DFT results

crystal  space group  system  theory  remark  result
monoclinic HfO2  P21/c  substitutional Hg on the Hf site, charge -1, spin 1/2, about C1 symmetry, nucleus: O with 3 Hf at 2.05 to 2.14 Å, 2.67 Å from the atom with the most spin  HSE06  -  ¹⁷O A_iso -4.07 MHz; anisotropic part b of the ¹⁷O hyperfine interaction (A∥ = a_iso + 2b) -4.76 MHz; ¹⁷O nuclear quadrupole coupling e²Qq/h -0.59 MHz; asymmetry parameter of the electric-field-gradient (EFG) tensor 0.89; atomic spin population (Voronoi partitioning) 0.027 electrons; N_s↑ − N_s↓ in the atom's PAW sphere 0.001 electrons
α-cristobalite SiO2(101) slab bearing 4.9 single silanols (≡Si-OH) per square nanometer of surface  -  band of the Si-O stretch of OH bonded to Hf and Si (one mode per cell) at the reacting site after the step O-HfCl3* + tBuOH → O-HfCl2(OtBu)* + HCl (earlier: HfCl4 binds at O-H and loses Cl as HCl), 1.6 nm² cell  rev-vdW-DF2  such values missed their lab check in r2SCAN+rVV10; the product may have lower forms  vibrational frequency in the harmonic approximation 808 cm-1